First-principles data

Within r²SCAN, PbHfO3 [Amm2] is found to have a directional harmonic mean hole mass ⟨1/mh*⟩⁻¹ of 0.590 m_e.

Within PW91, NbRuB [P6̄2m, #189] is found to have a DOS within ~0.2 eV of EF of 0.650 states/eV per atom.

Within GGA-PBEsol, beta-copper aluminum oxide (under biaxial strain of +1% in the (010) plane) is found to have an E(ε) − E(0) of 0.958 meV per atom and a half-trace of the in-plane stress tensor (compression negative) of 1.601 GPa.

ordered Ta₀.₅Nb₀.₅ [P4/nmm, #129] (under biaxial strain of -3% in the (001) plane) was studied in GGA-PBE, where its lattice parameter a equals 3.214 Å, its c-axis lattice parameter equals 13.74 Å, its D_calc equals 12.82 g/cm3, its average nearest-neighbor distance equals 2.845 Å, its minimum distance from Ta to its nearest neighbors equals 2.848 Å and its maximum distance from Ta to its first-shell neighbors equals 2.858 Å.